formula  space group  system  functional  remark  result
bare CoSi2(111), ending in a Si-Co-Si trilayer  -  N atom (bonded to 2 C and Ta; N-C 1.46 Å, N-Ta 2.04 Å; one of 3 alike) of intact adsorbed Ta(NMe2)5, coverage 0.91 per nm²  r2SCAN ΔSCF on r2SCAN+rVV10 geometries  its lab check passed, but had no case like this; at best metastable, as a reacted form is lower; the hole is probably overscreened in this small cell  core-level N 1s binding energy (from the Fermi level, calibrated to one measured line) 398.15 eV
outward diffusion of N at the Ir(111) surface  -  the most weakly bound atom of an adsorbed layer of 10.3 N atoms/nm² (6 per cell), with the others left on the surface, from its most stable site 2.15 to 4.3 Å deep to that up to 2.15 Å deep  r2SCAN+rVV10 + harmonic transition-state theory on rescaled rev-vdW-DF2 geometries and vibrations  not checked against measurements  log10 of the rate constant in s⁻¹ (200 °C) -1.0; log10 of the rate constant in s⁻¹ (300 °C) 1.5; log10 of the rate constant in s⁻¹ (400 °C) 3.2
AuNi3Si6  R-3m, #166  r²SCAN geometry  r2SCAN + SOC + Boltzmann transport with a constant mean free path  the same calculation in r2SCAN missed its lab check; so anisotropic that a polycrystal's value can lie far from the mean  ordinary weak-field Hall coefficient at 295 K (negative if electron-like) (field along a) 2.37 ×10⁻¹⁰ m³/C; ordinary weak-field Hall coefficient at 295 K (negative if electron-like) (field along c) 2.30 ×10⁻¹⁰ m³/C; ordinary weak-field Hall coefficient at 295 K (negative if electron-like) (averaged over directions) 2.35 ×10⁻¹⁰ m³/C
GaMe3 adsorbed on fluorinated bixbyite In2O3(111), with 10.1 F per nm²  -  not dissociated, surface concentration 0.56E14 cm-2  rev-vdW-DF2//r2SCAN+rVV10  not checked against measurements; one of several forms of this termination; at best metastable, as a reacted form is lower in r2SCAN+rVV10; a bond of the surface opens  adsorption energy (negative if bound) -0.87 eV